First-principles data

compound  space group  method  m$_h$* (harmonic average over directions) [m0]
WMo$_3$S$_5$Se$_3$  Pm, no. 6  LAK  0.821